Calculated properties

[one-shot HSE06 on r2SCAN+rVV10 orbitals and geometries] unsupported 6-cation-layer Hf0.5Zr0.5O2 (100) slab cleaved from the monoclinic P21/c phase, Hf and Zr in alternate planes, at -1.5% biaxial strain, bare (remark: not checked against measurements; the k-mesh can miss a band edge): E_vac − E_VBM averaged over both surfaces = 8.28 eV, electron affinity referenced to the mean vacuum level of the two surfaces = 2.95 eV, calculated bandgap (counting any surface states) = 5.33 eV
[one-shot HSE06 on r2SCAN+rVV10 orbitals and geometries] t-ZrO2 (001) slab in vacuum (P42/nmc, 6 cation layers), indexed on a 3.6 × 3.6 × 5.2 Å cell, with 1 × (O replaced by NH) on each face per 26 Å² cell (remark: not checked against measurements; sensitive to the arrangement of H; the k-mesh can miss a band edge): E_vac − E_VBM averaged over both surfaces = 6.31 eV, electron affinity referenced to the mean vacuum level of the two surfaces = 2.30 eV, calculated bandgap (counting any surface states) = 4.01 eV
[r2SCAN+rVV10] t-HfO2 (101) slab in vacuum (P42/nmc, 5 cation layers), indexed on a 3.6 × 3.6 × 5.2 Å cell, at +3% biaxial strain, bare, held to its symmetry (remark: not checked against measurements; keeps its phase only while its symmetry is held; the k-mesh can miss a band edge): E_vac − E_VBM averaged over both surfaces = 6.92 eV, electron affinity referenced to the mean vacuum level of the two surfaces = 2.27 eV, calculated bandgap (counting any surface states) = 4.65 eV